DFT results

Calculations on V_P near the interface of an Al2O3 layer on the In-terminated InP(001) surface (1.9 Å into the InP from interface 2, the lower cation-terminated (001) face of InP against Al2O3, at a site bonded to 4 In) with HSE06 (remark: one site in one model; the defect moves or rebonds away from this site; includes a wider rearrangement of the stack; this method missed its lab check) yield a +3/+1 trap level above the InP valence band edge of 1.04 eV, a CTL (+3/+1) depth below the InP CBM of 0.28 eV, an E(+3/+1) − E_V, with E_V of amorphous Al2O3 of 2.34 eV and a depth of the (+3/+1) defect level below the conduction band edge of amorphous Al2O3 of 3.10 eV.